First-principles data

sX-LDA gives the (10-10) surface plane of K2Mg2Si2O7 (space group P-31m, No. 162) (thickness t = 4.4 Å) an E_vac − E_CBM of 1.2 eV.
r²SCAN+D3(BJ) predicts that MgYAu2Zn2 (space group P-3m1, No. 164) has a near-Fermi-level density of states (DOS, window half-width ≈ 0.2 eV) of 0.426 states/eV per atom.
PBEsol gives the (0001) surface of FeCo4 (space group R-3m) (12.0 Å film) a near-Fermi-level density of states (DOS, window half-width ≈ 0.2 eV) of 1.041 states/eV per atom, a spin polarization P close to the Fermi level of -74.27 % and a largest local spin magnetic moment μ_spin of 2.638 μB.
PBEsol predicts that La8PdSn2 (space group C2/m, No. 12) has a theoretical energy gap of 0.0 eV.
r²SCAN predicts that a neutral vacancy on the Pd sublattice in YPdGa2Al4 (space group P4/mmm, No. 123) (relative to the pure elements, supercell of 32 atoms) has a formation energy of 3.4 eV.
mBEEF predicts that a H dopant on an O site (4-fold site) in wolframite-type InVO4 (space group P2/c, No. 13) (1 in every 32 substituted) has a M_tot per cell of 0.999 μB and a largest local spin magnetic moment μ_spin of 0.989 μB.
r²SCAN predicts that W4Mo3 (space group R3m, No. 160) has a near-Fermi-level density of states (DOS, window half-width ≈ 0.4 eV) of 0.495 states/eV per atom.
HSE06 gives Y substituting for Ra in RaAl2Te4 (space group I422) (1 in 4) (remark: doubtful) a substitution energy E_sub of 2.6 eV.
r²SCAN predicts that a neutral Al-on-Fe antisite (site 2 of 2) in Fe6AlGe (space group P-6m2) (24-atom cell) has an average displacement of first-nearest-neighbor atoms away from the defect site of 0.021 Å and a maximum host-atom displacement of 0.076 Å.
HSE06 gives the (1 1 0) surface plane of SrCu3Ge2 (space group C2/m, No. 12) (thickness t = 3.9 Å) a work function φ of 3.3 eV.
PBEsol predicts that the (1 1 1) surface plane of β-Co (thickness t = 6.0 Å) has a work function φ of 5.2 eV. Experiment gives Co (fcc, Fm-3m) a work function of 5 eV.
TM predicts that the (010) surface of Cd4HgSeTe4 (space group Cm) (6.8 Å film) (remark: doubtful: it includes the strain energy of another functional's geometry) has a surface energy σ of 0.3 J m⁻².
BLYP predicts that a Cs dopant on a Ba site (next to 8 Ba, 4 Ca and 2 Sr) in ordered Ba0.5Sr0.25Ca0.25 (space group P4mm, No. 99) (1 in every 16 substituted) (remark: doubtful: it includes the strain energy of another functional's geometry) has a substitution energy E_sub of 0.7 eV.
r²SCAN-L gives Pd2CuIn (space group I4/mmm, No. 139) a theoretical energy gap of 0.0 eV.
BEEF-vdW predicts that a S dopant on a P site in In3AlP2Sb2 (space group Amm2, No. 38) (12.5% S substitution) has a theoretical gap between the highest occupied and lowest unoccupied levels of 0.000 eV.
r²SCAN predicts that the (1 1 0) surface plane of HfRhPdSn (space group F-43m, No. 216) (thickness t = 4.6 Å) has a work function φ of 4.1 eV.